Crystal	Space group	System	Theory	Result
BiSb3S6	-	freestanding sheet, +0.8% biaxial strain in its plane	PBE+D3(BJ)	ionisation energy 5.88 eV
MnCs6Sb3	#11	-	DFT-PBE	enthalpy of formation -0.31 eV/atom
Sn4ZnCdO10	#38	-	DFT (r2SCAN)	atomic volume 13.7 A^3/atom
PbZn2Sb	#6	-	DFT-PBE	average Sb-site bond length (7 nearest neighbors) 3.051 Å